Calculated properties

When Mn on Al's site in α-Al2O3 (space group R-3c) (charge +1, spin 3/2, about C3 symmetry, nucleus: Mn with 6 O at 1.87 to 1.92 Å, part of the defect and with the most spin) is calculated with DD-PBE0 on HSE06 geometries (remark: transition-metal guests' couplings missed their lab check; the orbital term is left out, and may be large), the isotropic hyperfine constant a of ⁵⁵Mn is -125 MHz and the A_aniso(⁵⁵Mn) (A∥ = A_iso + 2A_aniso) is 1.19 MHz. When the complex formed by a F interstitial defect and a Mn dopant on a Ga site (F_{i}–Mn_{Ga}) in α-GaN (charge +2, spin 1/2, about Cs symmetry, nucleus: Mn with 4 N at 1.56 to 1.90 Å, part of the defect and with the most spin) is calculated with HSE (remark: transition-metal guests' couplings missed their lab check; may be spin-contaminated; the orbital term is left out, and may be large), the isotropic hyperfine constant a of ⁵⁵Mn is -47.1 MHz and the A_aniso(⁵⁵Mn) (A∥ = A_iso + 2A_aniso) is -93.1 MHz.